Calculations on Fe$_{15}$Mn$_2$La$_2$ (space group #166) with r2SCAN yield an enthalpy of formation of 0.11 eV per atom.

Calculations on CrLiKO$_4$ (space group #33) with r2SCAN yield a conduction-band effective mass along c of 7.5 mₑ and a conduction-band effective mass along a of 14 mₑ.

Calculations on Rb2NaZnBi2 (space group Ibam) with r2SCAN+rVV10 yield an enthalpy of formation of -0.38 eV per atom.

Calculations on MnPd2As (space group Fm-3m) with r2SCAN yield a site-resolved magnetic moment (Mn) of 4.18 μB, a site-resolved magnetic moment (Pd) of 0.07 μB and a site-resolved magnetic moment (As) of -0.06 μB.

With r2SCAN+U+rVV10, we obtain for Sn$_3$MnBr$_8$ (space group #166) an effective mass of holes in the a–b plane of 2.5 mₑ and a c-axis hole effective mass of 2.1 mₑ.

Calculations on MnKICl$_2$ (space group #11) with r2SCAN+U+rVV10 yield a mean-field transition temperature T$_{MF}$ of 51 K, a Curie-Weiss temperature θ$_{CW}$ of -55 K, a magnon bandwidth of 5.5 meV and a highest magnon speed of 4.2 km/s.

With r2SCAN+rVV10, we obtain for TlK$_3$Rb$_2$Br$_6$ (space group #12) a V$_{zz}$ at the Rb nucleus of -0.73 ×10²¹ V/m², a η of the EFG at Rb of 0.38, a magnitude of the Rb quadrupole coupling constant of 2.34 MHz, a position of the highest-frequency peak in the rubidium NQR spectrum of 1.20 MHz, a V$_{zz}$ at the Tl nucleus of -1.39 ×10²¹ V/m² and a η of the EFG at Tl of 0.24.

Calculations on Cu$_4$NiLa (space group #187) with r2SCAN yield a spectral extent of optical hyperbolicity of 0.00 eV and a mean imaginary part of the interband dielectric function from 800 to 2500 nm of 52.

With r2SCAN, we obtain for Zr$_4$AlN$_3$ (space group #194) a bulk modulus B$_0$ of 190 GPa.

Calculations on C6H20N4Si (space group P-1) with HSE06 yield a theoretical E$_g$ (direct) of 5.27 eV and a theoretical band gap in the presence of spin-orbit coupling of 5.13 eV.

Calculations on TiMn$_3$Se$_6$ (space group #146) with r2SCAN yield a magnetic moment of 1.30 μB/atom.

Calculations on RuCaBa$_2$O$_6$ (space group #225) with r2SCAN (remark: metallic, and in good metals electrons carry most of the heat) yield a bulk-to-shear modulus ratio of 2.04, a longitudinal speed of sound of 5.89 km/s, a sound velocity v$_T$ (shear mode) of 3.21 km/s, an average sound velocity of 3.58 km/s, a Debye temperature T$_D$ of 437 K and a minimum lattice thermal conductivity κ$_{min}$ of 1.1 W/(m K).

With r2SCAN, we obtain for CuPd$_2$Rh (space group #160) a Rh 4d PDOS per atom integrated over occupied states of 8.2, an occupied Rh 4d band centre relative to E$_F$ of -2.64 eV, a Pd 4d PDOS per atom integrated over occupied states of 9.3, an occupied Pd 4d band centre relative to E$_F$ of -2.86 eV, a Cu 3d PDOS per atom integrated over occupied states of 9.8 and an occupied Cu 3d band centre relative to E$_F$ of -2.22 eV.

With r2SCAN, we obtain for Zn$_6$La$_5$Sr (space group #65) an inverse volume compressibility of 45.4 GPa.

With r2SCAN+U shifted to the HSE06 gap, we obtain for NiZnLa$_2$O$_6$ (space group #148) an ordinary refractive index at 589 nm of 3.04 and a refractive index along the c axis at 589 nm of 2.99.

With r2SCAN, we obtain for In$_3$Zr$_{10}$Sb$_3$ (space group #189) a magnitude of the Sb quadrupole coupling constant of 127 MHz and a position of the highest-frequency peak in the antimony NQR spectrum of 33.9 MHz.

Calculations on TiCoPdSn (space group I-4m2) with r2SCAN yield an imaginary part of the interband dielectric function at 0.5 eV of 28, an imaginary part of the interband dielectric function at 0.75 eV of 33, an imaginary part of the interband dielectric function at 1 eV of 27, an imaginary part of the interband dielectric function at 1.25 eV of 32, an imaginary part of the interband dielectric function at 1.5 eV of 26 and an imaginary part of the interband dielectric function at 2 eV of 20.

Calculations on Au$_8$Ag$_2$Nb (space group #12) with r2SCAN yield a smallest gold–gold separation d$_{min}$ of 2.86 Å, a Nb–Au nearest-neighbor distance of 2.87 Å and an Ag–Au nearest-neighbor distance of 2.88 Å.

Calculations on KRhPaS3 (space group Cmcm) with r2SCAN yield a volume-normalised absorption cross-section of a small spherical particle in water over 400–700 nm of 12 μm²/μm³ and a volume-normalised absorption cross-section of a small spherical particle in water over 700–1350 nm of 4.9 μm²/μm³.

Calculations on Nb3O7Cl (space group Pnma) with r2SCAN shifted to the HSE06 gap yield a lowest photon energy with direct absorption coefficient α$_{dir}$ ≥ 1 μm⁻¹ of 3.55 eV, a theoretical onset–gap separation (E$_{onset}$ − E$_{gap}$) of 0.20 eV, a lowest photon energy with direct absorption coefficient α$_{dir}$ ≥ 10 μm⁻¹ of 3.88 eV, an absorption coefficient at 589 nm from direct transitions of 0.00 per μm and an ideal solar cell efficiency for a 0.5 μm thick absorber with direct absorption only of 1.1 %.

Calculations on Ba2CuGa3Sn4 (space group P-4m2) with r2SCAN yield a Ga–Sn nearest-neighbor distance of 2.71 Å, a Cu–Sn nearest-neighbor distance of 2.78 Å and a Ba–Cu nearest-neighbor distance of 3.54 Å.

Calculations on RhCrCaP$_2$ (space group #119) with r2SCAN yield an enthalpy of formation of -0.94 eV per atom.

Calculations on Pb$_3$SrCs$_4$F$_{12}$ (space group #229) with HSE06 yield a theoretical band gap in the presence of spin-orbit coupling of 3.68 eV.

With r2SCAN+U+rVV10, we obtain for MnRb$_2$I$_5$ (space group #107) a density of states effective mass for electrons of 1.0 mₑ, a conduction band effective density of states N$_c$ at 300 K of 2.6e+19 per cm³, a gap to the next-higher conduction band in the same spin channel of 3.18 eV, an energy separation to the opposite-spin conduction band minimum of 2.77 eV, an effective hole mass of 0.31 mₑ and a density of states effective mass of holes of 1.1 mₑ.

With r2SCAN+rVV10, we obtain for InGeS$_3$ (space group #12) an elastic modulus c$_{44}$ of 21.0 GPa, an elastic modulus c$_{55}$ of 18.1 GPa, an elastic modulus c$_{66}$ of 18.4 GPa, an elastic modulus c$_{15}$ of 14.1 GPa, an elastic modulus c$_{25}$ of 7.3 GPa and an elastic modulus c$_{35}$ of -2.2 GPa.

Calculations on Fe$_9$O$_{10}$ (space group #2) with r2SCAN+U yield an effective density of states in the valence band at 300 K of 9.2e+20 per cm³, a VB1–VB2 splitting in the spin channel of the VBM of 0.02 eV and an absolute VBM↑–VBM↓ separation of 0.09 eV.

Calculations on ZrTi2Ni9 (space group R3m) with r2SCAN yield a maximum ρλ over the transport axes of 51.6 ×10⁻¹⁶ Ω m².

With r2SCAN, we obtain for Ni$_2$WC$_8$N$_8$ (space group #140) an average net Bader charge per Ni atom of 1.16 e, an average net Bader charge per W atom of 2.11 e, an average net Bader charge per C atom of 0.84 e and an average net Bader charge per N atom of -1.39 e.

With r2SCAN, we obtain for MnK$_3$N$_3$ (space group #12) an energy separation between the two highest valence bands of 0.35 eV.

With r2SCAN+U+rVV10, we obtain for CoRb$_2$Cl$_5$ (space group #10) a density of states effective mass for electrons of 8.9 mₑ, a conduction band effective density of states N$_c$ at 300 K of 6.7e+20 per cm³, a gap to the next-higher conduction band in the same spin channel of 1.73 eV, an effective hole mass of 1.5 mₑ, a density of states effective mass of holes of 3.2 mₑ and an effective density of states in the valence band at 300 K of 1.4e+20 per cm³.

Calculations on U$_2$Cs$_5$S$_4$ICl$_8$ (space group #71) with r2SCAN+rVV10 yield a Cs 5p PDOS per atom integrated over occupied states of 6.0, a normalized first moment of the occupied Cs 5p projected density of states about the VBM of -8.01 eV, a U 6d PDOS per atom integrated over occupied states of 2.3, a U 5f PDOS per atom integrated over occupied states of 2.9, a normalized first moment of the occupied U 5f projected density of states about the VBM of -0.79 eV and a S 3p PDOS per atom integrated over occupied states of 4.2.

Calculations on ZnK2O2 (space group Ibam) with r2SCAN yield a density of states effective mass for electrons of 0.39 mₑ, a conduction band effective density of states N$_c$ at 300 K of 6.1e+18 per cm³, an energy separation to the next conduction band of 3.25 eV, an effective hole mass of 5.3 mₑ, a density of states effective mass of holes of 7.7 mₑ and an effective density of states in the valence band at 300 K of 5.3e+20 per cm³.